[r²SCAN] As4MoTaW2 in Amm2, orthorhombic: electron-phonon coupling parameter = 0.266, 300 K electron mean free path = 8.007 nm
[PBEsol] AgCaCu in Imma, orthorhombic (remark: doubtful): electron-phonon coupling parameter = 0.360
[PBEsol] AuInNiSn in P3m1, trigonal, under biaxial strain of +1.5% in the (11-20) plane: electron-phonon coupling parameter = 0.391, 300 K electron mean free path = 10.87 nm
[PBEsol] BaAgIn2Ge in Imm2, on the lattice of BaMgIn2Ge: electron-phonon coupling parameter = 0.512, 300 K electron mean free path = 6.936 nm
[PBEsol] C4InScZr2 in Cmmm, orthorhombic, using the ScInZr2N4 cell parameters: electron-phonon coupling parameter = 0.425, 300 K electron mean free path = 6.289 nm
[r²SCAN] CNNbW in Pm, monoclinic (remark: doubtful): electron-phonon coupling parameter = 0.108, 300 K electron mean free path = 25.84 nm
[r²SCAN] HfMoSi in Ima2: electron-phonon coupling parameter = 0.241, 300 K electron mean free path = 6.324 nm
[PBEsol] C3HfNbTa in P3m1, trigonal, under biaxial strain of -1.2% in the (11-20) plane: electron-phonon coupling parameter = 0.539, 300 K electron mean free path = 6.409 nm